Calculated properties

r²SCAN on HSE06 geometries predicts that a nickel dopant on a silicon site (NiSi) in 3C-silicon carbide (space group F4̄3m) (3C polytype, charge 0, spin 1, about Cs symmetry) has a combined contribution of all carbon atoms to the net spin magnetisation of 0.79 electrons, a combined contribution of all nickel atoms to the net spin magnetisation of 1.07 electrons and a combined contribution of all silicon atoms to the net spin magnetisation of 0.14 electrons.
DFT-HSE06 gives a complex of a tantalum dopant on a hafnium site and a carbon dopant on an oxygen site (TaHf–CO) in baddeleyite-type hafnia (charge +2, spin 1/2, on the O site with 3 Hf at a mean 2.08 Å, about C1 symmetry) a combined contribution of all carbon atoms to the net spin magnetisation of 0.68 electrons, a combined contribution of all hafnium atoms to the net spin magnetisation of 0.03 electrons, a combined contribution of all oxygen atoms to the net spin magnetisation of 0.24 electrons and a combined contribution of all tantalum atoms to the net spin magnetisation of 0.05 electrons.